Simulation summary

Compound & System & Method & d(C–H) [Å] & d(C–O) [Å] & Height above the topmost non-hydrogen atom of the adsorbate-free surface [Å] \\
\hline
α-cristobalite SiO2(101) with 4.9 Q³ silanols/nm² & C atom (in a molecule with no bond to the surface; bonded to 3 H and O; one of 3 alike) of intact adsorbed PO(OMe)3, θ = 0.61 nm⁻² & r²SCAN+rVV10 & 1.09 & 1.44 & 2.8 \\